First-principles data

Formula	Symmetry	Method	Calculated band gap [eV]
Ni12Y2As7	P-6	r2SCAN meta-GGA	0.00
CdCa2Se3	Cc	r2SCAN+rVV10	2.71
Mg3FeAl3Ge2	P-62m	r2SCAN meta-GGA	0.00
KAg2NbSe4	Ama2	HSE06 hybrid DFT	2.14
Mg2HgZn2Se5	C2	HSE06 hybrid DFT	2.29
InYS3	P21/m	HSE06 hybrid DFT	2.99
Mg2SnSiN4	I-4	r2SCAN meta-GGA	2.64
CoBa2TeO6	P-3m1	HSE06 hybrid DFT	3.29